Simulation summary

Q: What does transition-state theory on rev-vdW-DF2//r2SCAN+rVV10 (no better than guessing on published processes) give for the initial uptake of MoCl5 after the inhibitor (dimethylamino)trimethylsilane (100 Pa; a layer with a one-molecule gap in each cell wherever it stays) on uncovered TiN(100) compared with amorphous SiO2 having an OH density of 4.1 nm⁻² (precursor at 10 Pa) (remark: this method missed its lab check on sticking probabilities; first steps on ideal surfaces, not a film's selectivity; one patch of a glass that a learned potential made; the slab has a lower form; this approach missed its lab check on selectivity)?
A: The base-10 logarithm of the TiN(100)-to-SiO2 uptake rate ratio at 250 °C is 8.4.